Boltzmann transport at a constant relaxation time (r²SCAN's bands fitted to HSE06's, with spin-orbit coupling) gives zinc-blende Ge0.5Si0.5 (F-43m) (temperature: 300, bands: hse06, doping: 19) a thermoelectric power from the band structure alone for 10¹⁹ electrons/cm³ at room temperature of -313 μV K⁻¹, an electron conductivity effective mass at room temperature and a carrier concentration of 10¹⁹ cm⁻³ of 0.28 mₑ, a Fermi surface complexity factor at an electron concentration of 10¹⁹ cm⁻³ and 300 K of 8.0, a doping-optimized n-type power factor at room temperature for a 10 fs scattering time of 17.3 μW/(cm K²), a (S²σ)_max for electron doping along the highest-PF axis (CRTA, τ = 10 fs, T = 300 K) of 17.3 μW/(cm K²) and a peak σS² along the most favorable axis relative to σS² along the least favorable axis at equal n-type doping (300 K) of 1.0.